Within r2SCAN ΔSCF, an O atom (neighbours Ga at 1.84 Å (which has 4 O), Ga at 1.92 Å (4 O), Zn at 2.03 Å (4 O); 2.14 Å from the defect) at an O vacancy (charge 0; the missing O was bonded to 1 In, 2 Ga and 1 Zn; nearest metals Ga at 1.6 Å, In at 1.7 Å, Ga at 2.1 Å, Zn at 2.5 Å and Zn at 3.6 Å) in amorphous InGaZnO_x (In/Ga/Zn molar ratio 1/2/1) (remark: not checked against measurements; a learned potential made the glass) is found to have a core-electron binding energy shift ΔCEBE of O 1s from the O mean in the defect-free film of -0.22 eV.
An O atom (bonded to 2 Si at 1.64 Å with an angle of 130°; 3.6 Å from the defect's centre; 1.2 Å into the amorphous SiO2 from the interface) at a Si dangling bond (backed by three Si, a model of the Pb1 centre) (charge 0; spin moment 1 μB; 0.8 Å into the Si from the interface) in a stack of SiO₂/Si(001) stack (structure 4) was studied in HSE06 ΔSCF (remark: atoms' shifts narrowly missed their lab check; one small model of the interface; the mean of any spin-split line), where its O 1s chemical shift relative to the same atom in the absence of the defect equals -0.02 eV.
An O atom (neighbours In at 2.07 Å (which has 5 O), In at 2.14 Å (5 O), In at 2.18 Å (5 O), In at 2.33 Å (6 O)) in non-crystalline In₂O₃ (undefected host, quenched structure no. 4) was studied in LAK ΔSCF on r2SCAN geometries (remark: not checked against measurements; a learned potential made the glass), where its core-electron binding energy shift ΔCEBE of O 1s from the O mean in the defect-free film equals 0.24 eV.
A random atom in underdense amorphous InGaZnO₄ of density 4.75 g/cm³ (defect-free) was studied in r2SCAN ΔSCF (remark: not checked against measurements; a learned potential made the glass), where its average O 1s BE shift for the 7 sites with 2 Ga and 1 Zn nearest neighbors (vs. the O mean in the defect-free film) equals 0.35 eV, its average O 1s BE shift for the 9 sites with 2 In and 1 Ga nearest neighbors (vs. the O mean in the defect-free film) equals -0.20 eV, its O 1s ⟨ΔE_b⟩ over the 3 sites with bonds to 2 In, 1 Ga and 1 Zn (zero at the mean O binding energy of the film without defects) equals 0.12 eV, its average O 1s BE shift for the 4 sites with 2 In and 1 Zn nearest neighbors (vs. the O mean in the defect-free film) equals -0.58 eV, its average O 1s BE shift for the 6 sites with 1 In and 2 Ga nearest neighbors (vs. the O mean in the defect-free film) equals 0.40 eV and its O 1s ⟨ΔE_b⟩ over the 14 sites with bonds to 1 In, 1 Ga and 1 Zn (zero at the mean O binding energy of the film without defects) equals -0.13 eV.